Simulation summary

Task: estimate the r²SCAN result for ScHf2PtGeSi in Cmcm.
Answer: shear modulus 64 GPa and E-modulus 167 GPa

Q: What does r²SCAN give for the YThCu6Be4 (11-24) surface in P6/mmm?
A: The E_vac − E_F is 3.73 eV.

Task: estimate the r²SCAN result for CsSbSe2 in P21/c.
Answer: theoretical density 4.48 g/cm3, energy relative to competing phases 22 meV per atom and atomisation energy per atom 2.89 eV per atom

Q: What does GW (G₀W₀@r²SCAN) give for Zr3GeO7 in C2/c (start: r²SCAN)?
A: The calculated bandgap is 4.17 eV.

Task: estimate the r²SCANh result for Cd15PbGe8Si8P32 in P-4.
Answer: calculated bandgap 1.11 eV

Q: What does r²SCAN give for CsKAgPO4 in Pnma?
A: The weighted surface energy of the Wulff shape is 0.32 J m-2, the area fraction of the dominant facet family in the Wulff shape is 45 %, the flatness of the Wulff polyhedron is 1.07, the elongation of the Wulff shape is 1.18, the sphericity of the Wulff shape is 0.91 and the formation energy of a 5-nanometer particle is -1.953 eV per atom.

Q: What does r²SCAN+U give for NiCr3Ru4(BO3)8 in R-3 (remark: the magnetic order is undecided)?
A: The total magnetic moment per atom is 0.15 μB/atom.

Q: What does r²SCAN with the RPA's correction give for a neutral oxygen-site vacancy in ordered CaHf0.5Zr0.5O3 in P21/c?
A: The RPA-corrected E_f(V_O) is 7.29 eV.

As measured, CsCdCl3 (P63/mmc) has a density of 3.96 g/cm³ (single crystal, measured density).
Task: estimate the r²SCAN+rVV10 result for hexagonal caesium cadmium chloride.
Answer: theoretical density 4.04 g/cm3, energy relative to competing phases -13 meV per atom and atomisation energy per atom 3.07 eV per atom

Task: estimate the r²SCAN result for TlScSiSeS3 in P21.
Answer: theoretical density 4.43 g/cm3, energy relative to competing phases 35 meV per atom and atomisation energy per atom 4.35 eV per atom

Task: estimate the r²SCAN+U result for NiNb7V7AsO32 in P1.
Answer: atomic volume 10.7 Å³/atom

Q: What does r²SCAN+rVV10 give for TeS2 (tellurium disulfide) in P-3?
A: The atomic volume is 25.5 Å³/atom.